Calculated properties

r2SCAN+rVV10 predicts that WCu4Se5 (space group P-421m, #113) (remark: the magnetic order is undecided) has a net spin moment of 0.02 μB per atom.

r2SCAN+rVV10 gives BeZnMgS3 (space group P21/c, #14) a net spin moment of 0.00 μB per atom.

r²SCAN predicts that Al22GdO34 (space group P-1, #2) has a net spin moment of 0.00 μB per atom.

r²SCAN predicts that ZrSr3O5 (space group Pmc21, #26) has a net spin moment of 0.00 μB per atom.

r2SCAN+U predicts that NiAsO3 (space group R-3, #148) has a net spin moment of 0.40 μB per atom.

r2SCAN+U gives InNiBaO4 (space group R-3, #148) a net spin moment of 0.00 μB per atom.

r2SCAN+rVV10 predicts that α-LaB3O6 has a net spin moment of 0.00 μB per atom.

r²SCAN gives Y4GaN5 (space group Cmc21) a net spin moment of 0.00 μB per atom.

r²SCAN predicts that SrPdF6 (space group R-3) has a net spin moment of 0.00 μB per atom.

r2SCAN+rVV10 gives Hf3S5 (space group I41/a) a net spin moment of 0.00 μB per atom.

r²SCAN predicts that VCa4O5 (space group C2/m, #12) has a net spin moment of 0.00 μB per atom.

r2SCAN+U gives Mo4Sc2Fe2NiMg3O16 (space group P2/m, #10) a net spin moment of 0.29 μB per atom.

r2SCAN+rVV10 gives YCu5S4 (space group Cc) a net spin moment of 0.00 μB per atom.

r2SCAN+U predicts that LaCu6Ta4Tc4O24 (space group P23) has a net spin moment of 0.00 μB per atom.

r2SCAN+rVV10 predicts that Cu2O6Se (space group C2/c, #15) has a net spin moment of 0.00 μB per atom.

r²SCAN predicts that Ir3WSi4 (space group Cm, #8) has a net spin moment of 0.00 μB per atom.

GGA-PBEsol gives Mn2TaAl (space group Fm-3m) a net spin moment of 0.50 μB per atom.

r²SCAN gives BaIr2 (space group P4332) a net spin moment of 0.00 μB per atom.

r²SCAN predicts that AgFe2Ge (space group P-3, #147) (remark: the magnetic order is undecided) has a net spin moment of 1.23 μB per atom.

r²SCAN predicts that TiPtEuTe5 (space group P21/m, #11) (remark: the magnetic order is undecided) has a net spin moment of 0.88 μB per atom.

r²SCAN predicts that GaBiO3 (space group P31, #144) has a net spin moment of 0.00 μB per atom.

r2SCAN+rVV10 gives ordered Hg0.5Zn0.5S (space group I-42d, #122) a net spin moment of 0.00 μB per atom.

r²SCAN gives CuBa2Se3 (space group P4/nmm, #129) a net spin moment of 0.00 μB per atom.

r2SCAN+rVV10 gives W3Se5S5 (space group P1, #1) a net spin moment of 0.00 μB per atom.

r²SCAN gives ZrSr3Se5 (space group P-6m2, #187) a net spin moment of 0.00 μB per atom.

r²SCAN predicts that RhInSrO4 (space group P-1, #2) has a net spin moment of 0.00 μB per atom.

r²SCAN gives Nb2RuO5 (space group Cm, #8) a net spin moment of 0.00 μB per atom.

r2SCAN+U predicts that MnTiO3 (space group R3c) has a net spin moment of 0.00 μB per atom.

r²SCAN gives AlGaBN3 (space group P1, #1) a net spin moment of 0.00 μB per atom.

r²SCAN gives TaMn2Ba4SbO11F (space group Cmc21, #36) a net spin moment of 0.00 μB per atom.

r²SCAN predicts that Mn2FeCuN (space group P4/mmm) (remark: the magnetic order is undecided) has a net spin moment of 1.93 μB per atom.

r²SCAN gives IrGd2O5 (space group Immm, #71) (remark: the magnetic order is undecided) a net spin moment of 0.00 μB per atom.